Crystal  Case  Functional  Remark  Minimum log10 ratio of the uptake rate on Cu(111) to that on HfO₂ at 150 °C  Minimum log10 ratio of the uptake rate on Cu(111) to that on HfO₂ at 250 °C  Upper limit of log10(R_Cu(111)/R_HfO₂) for uptake at 150 °C  Upper limit of log10(R_Cu(111)/R_HfO₂) for uptake at 250 °C
bare Cu(111) versus amorphous HfO2 with 6.7 OH per nm²  initial uptake of bis(cyclopentadienyl)dimethylhafnium after the inhibitor (dimethylamino)trimethylsilane (100 Pa; a full layer wherever it stays), precursor at 10 Pa  transition-state theory on r2SCAN+rVV10 (no better than guessing on published processes)  this method missed its lab check on sticking probabilities; first steps on ideal surfaces, not a film's selectivity; one patch of a glass that a learned potential made; the limits are for a further step that takes 1 s or no time; this approach missed its lab check on selectivity; uptake on Cu(111) may be too high; uptake on HfO2 is rough  16.4  12.1  21.1  17.2